Calculated properties

Co3Lu on amorphous HfO2 by r2SCAN (remark: a learned potential made the glass) -> work function of the parted electrode 3.185 eV, unrelaxed work of separation 3.261 J/m²
crystalline Zr3MoC4 on HfO2, interfacial oxygen 4.5 nm⁻² by r2SCAN (remark: a learned potential made the glass) -> work function of the parted electrode 4.857 eV
crystalline OsRh on amorphous HfSiO4 with 7 O/nm² between them by r2SCAN (remark: a learned potential made the glass) -> work function of the parted electrode 6.127 eV, unrelaxed work of separation 0.705 J/m²
crystalline HfLu on amorphous ZrO2 with 4.5 O/nm² between them by r2SCAN (remark: a learned potential made the glass) -> work function of the parted electrode 3.464 eV, unrelaxed work of separation 4.895 J/m²
largely disordered CuHf on amorphous HfO2 with 4.5 O/nm² between them by r2SCAN (remark: a learned potential made the glass) -> work function of the parted electrode 4.139 eV
largely disordered Zn on amorphous ZrO2 with 7 O/nm² between them by r2SCAN (remark: a learned potential made the glass) -> work function of the parted electrode 4.796 eV
crystalline W3Pt on Al2O3, interfacial oxygen 2 nm⁻² by r2SCAN (remark: a learned potential made the glass) -> work function of the parted electrode 4.975 eV, unrelaxed work of separation 2.660 J/m²
Hf3Pt on amorphous ZrO2 by r2SCAN (remark: a learned potential made the glass) -> work function of the parted electrode 3.644 eV, unrelaxed work of separation 4.421 J/m²